Simulation summary

Within DFT-PBEsol, CoAu₂NiIn (space group P3m1) is found to have a mean density of states in a window of roughly ±0.2 eV centred on E_F of 1.242 states/eV per atom, a spin polarisation of the electronic states near the Fermi level of -60.28 % and a max. atomic spin moment m_s of 1.316 μ_B.
Within PBEsol+SOC, U₃Si (space group I4/mmm) (relaxed from Fmmm) is found to have a mean density of states in a window of roughly ±0.2 eV centred on E_F of 2.150 states/eV per atom.